Compound	Space group	Case	Method	Result
B6 Cd1 Hf1 O18 Sr6	R-3	at a temperature of 600 K	r2SCAN	cubic anharmonic force as a percentage of the harmonic force at classical thermal displacements 20; percentage contribution of four-phonon processes to the scattering of heat-carrying phonons 19; percent of lattice heat conduction due to interband phonon tunneling 53
ScV3O9	C2/c	-	r2SCAN	vibrational free energy F_vib at T = 50 K 75 meV/atom; vibrational free energy F_vib at T = 100 K 73 meV/atom; vibrational free energy F_vib at T = 200 K 62 meV/atom; vibrational free energy F_vib at T = 298 K 44 meV/atom; vibrational free energy F_vib at T = 600 K -46 meV/atom; vibrational free energy F_vib at T = 1000 K -218 meV/atom